Calculated properties

1. O vacancy with added NH near the a-SiO₂/a-InGaZnO₄ interface, within non-crystalline InGaZnO₄, 3.3 Å from interface no. 1: HISS (remark: one site in one model; includes a wider rearrangement of the stack; a lower structure may be missing; the passivant doesn't stay bonded at the defect; an unsure charge correction; not checked against measurements) passivation reaction energy (negative if exothermic) exchanging atoms with N2 molecules and H2 molecules (Fermi level at mid-gap of amorphous InGaZnO4) 1.24 eV, passivation reaction energy (negative if exothermic) from NH3, releasing H2 (Fermi level at mid-gap of amorphous InGaZnO4) 2.47 eV